Simulation summary

trigonal Nb4Al4Si4C11 in P3m1
functional: DFT-r2SCAN
shear modulus: 172 GPa
Young's modulus: 413 GPa